| compound | case | method | remark | result |
|---|---|---|---|---|
| surface reaction Si2H6(ads) + F(ads) → SiH3SiH2(ads) + HF(ads) on Mo(110) bearing 7.1 preadsorbed F per nm² | surface cell area 1.12 nm² | rev-vdW-DF2 | this method missed its lab check on clean surfaces' barriers; the layer rearranges into a higher form than its reference, and a lower one may exist; an adsorbate has partly split; an adsorbed state may be short-lived; it may split as it lands; the barrier may be far too high, as the path may not begin at the reactant's lowest pose | energy barrier measured from the isolated adsorbed reactants 2.63 eV |
| amorphous In-Ga-Zn-O (In:Ga:Zn = 2:3:1) | O atom (bonded to 1 In and 2 Ga; 2.63 Å from the defect) at interstitial H (charge -1; as a hydroxyl; nearest metals Ga at 2.3 Å, Ga at 2.3 Å, Ga at 2.7 Å, In at 2.8 Å and In at 2.9 Å) | HSE06 on r²SCAN geometries | such values missed their lab check; a learned potential made the glass; metals trap two of the electrons, and in HSE06 such forms are almost never as stable as charge +1 | NQCC C_Q for ¹⁷O 5.86 MHz |